Crystal	System	Theory	Magnetic moment within the Br's atomic spheres (at 136.81 fs) [μB]
reconstructed m-HfO₂(001) (initially bare) with 0.9 per nm² of O→2 Br substitutions	recoil ejection of Br from the surface, Br atom 0.69 Å below the topmost atom, with 3 Br-Hf bonds to the surface, 6.328 eV recoil along the outward surface normal, 1.06 nm² cell, 0 K, single trajectory	r2SCAN molecular dynamics	0.32